Simulation summary

When Sc2ZrNi4Si4 (Immm, #71) is calculated with DFT-HSE06, the formation energy from the elements is -0.91 eV per atom. We ran vdW-DF-cx on KTlTe2 (I4/mcm, #140) and found that its formation energy from the elements is -0.58 eV per atom. When Rh2CuAl3 (P4/mmm) is calculated with PET-OMat-S (machine-learned potential), the formation energy from the elements is -0.79 eV per atom. When BaPbFeNbO6 (F-43m) is calculated with DFT-r2SCAN, the formation energy from the elements is -2.44 eV per atom. We ran BLYP on CsLiCu2Br4 (I222, #23) and found that its formation energy from the elements is -1.27 eV per atom. When Zr6SiGe5 (C2, #5) is calculated with PET-OMAD-S (machine-learned potential), the formation energy from the elements is -0.93 eV per atom. We ran vdW-DF-C09 on SrAg2InGa (Imm2, #44) (remark: doubtful: it includes the strain energy of another functional's geometry) and found that its formation energy from the elements is -0.32 eV per atom. When SrCuMnTe3 (P2_1/m, #11) is calculated with DFT-PBEsol, the formation energy from the elements is -0.57 eV per atom. We ran TM on SrCa2Pd2 (P4/mbm) (remark: doubtful: it includes the strain energy of another functional's geometry) and found that its formation energy from the elements is -0.39 eV per atom. We ran SCAN+rVV10 on Cs2SnBrCl3I2 (Fmm2, #42) (remark: doubtful: it includes the strain energy of another functional's geometry) and found that its formation energy from the elements is -1.58 eV per atom. When Ca2La2InSnGe4 (P2/m, #10) is calculated with MS2 (remark: doubtful: it includes the strain energy of another functional's geometry), the formation energy from the elements is -0.73 eV per atom. We ran SevenNet-l3i5 (machine-learned potential) on BaSrRu2O6 (P6_3/mmc, #194) and found that its formation energy from the elements is -1.76 eV per atom. We ran vdW-DF2 on a sheet of RhPCl2 (P3m1, #156) (number of layers: 1) and found that its formation energy from the elements is -0.83 eV per atom. We ran DFT-HSE06 on HfTaCrN3 (C2/m, #12) (remark: doubtful) and found that its formation energy from the elements is -1.13 eV per atom. When MgLaCu2 (P6_3/mmc, #194) is calculated with DFT-PBEsol, the formation energy from the elements is -0.13 eV per atom. We ran DFT-PBEsol on RhAuCu2 (P4/mmm) and found that its formation energy from the elements is 0.06 eV per atom. When LiAgMn2TiSe6 (P312, #149) is calculated with MACE-MPA-0 (machine-learned potential), the formation energy from the elements is -0.68 eV per atom. When Mg3LaY2Ir3 (Amm2, #38) is calculated with DFT-HSE06 (remark: doubtful: it includes the strain energy of another functional's geometry), the formation energy from the elements is -0.70 eV per atom. We ran DFT-PBEsol on Ni8InAu3Zn4 (Immm, #71) and found that its formation energy from the elements is -0.14 eV per atom. When Ba3In2O4S2 (I4/mmm, #139) is calculated with SevenNet-0 (machine-learned potential), the formation energy from the elements is -1.95 eV per atom. We ran DFT-HSE06 on CsAgCdTe2 (I-4m2, #119) and found that its formation energy from the elements is -0.73 eV per atom. We ran r2SCAN+SOC on Ta2TiSiC4 (P3m1, #156) (remark: doubtful: it includes the strain energy of another functional's geometry) and found that its formation energy from the elements is -0.17 eV per atom. When TaTi3P4 (C2, #5) is calculated with RPA@PBEsol (remark: doubtful: it includes the strain energy of another functional's geometry), the formation energy from the elements is -1.03 eV per atom. We ran DFT-PBEsol on Cd3Y3PtCu2 (P-62m, #189) and found that its formation energy from the elements is -0.47 eV per atom.